r2SCAN+rVV10 predicts that a surface Hf atom (bonded to 4 F and O, and to C of the adsorbate; 0.2 Å below the adsorbate-free surface's top heavy atom) beside reacted InMe3 (split into C2H6In (on F) and CH3 (on Hf)) on fluorinated m-HfO2(-111) at a coverage of 18.3 F atoms nm⁻² (coverage = 0.76/nm2) (remark: the surface is metastable, as it has a lower form; other products may be lower) has a shortest bond length Hf-F of 1.89 Å, a longest bond length Hf-F of 2.26 Å, a bond length Hf-O of 2.10 Å and a bond length Hf-C (to the adsorbate) of 2.19 Å.